Mg3Hg2Te5 (R3m), P = 2 GPa; r2SCAN; calculated band-gap energy: 0.92 eV